Computed values

* Ga₃AlBSb₅ [R3m, no. 160], +3% biaxial strain in the (0001) plane, other dimensions held: r²SCAN mean NN distance 2.593 angstrom, shortest Ga–neighbor distance in the first coordination shell 2.671 angstrom, maximum distance from Ga to its first-shell neighbors 2.674 angstrom